Computed values

| crystal | symmetry | case | theory | volume that one added Cu atom takes up [Å³] | change of the cell's net moment with one Cu atom added [μB] |
|---|---|---|---|---|---|
| V2Mo4O17 | P-1 | interstitial Cu | DFT-r2SCAN | -2.5 | 1 |
| Li2Hf3Te7 | R3 | interstitial Cu | r²SCAN+rVV10 | -8.1 | 0.00 |
| Cd14Se16Sn | No. 8 | Cu_i center | r²SCAN+rVV10 | 18.9 | 0.87 |
| Cd30TiSe32 | P-43m | interstitial Cu | r²SCAN+rVV10 | 9.2 | 1 |
| Mg3HgS4 | P-43m | interstitial Cu | DFT-r2SCAN | 16.0 | 0.00 |
| Mg2Se8Sn3 | No. 198 | Cu_i center | r²SCAN+rVV10 | 7.3 | 0.00 |
| Rb3LiHf11Te24 | P-1 | interstitial Cu | r²SCAN+rVV10 | -0.1 | 0.00 |
| WMoO6 | P21/c | interstitial Cu | r²SCAN+U | -8.2 | 0.00 |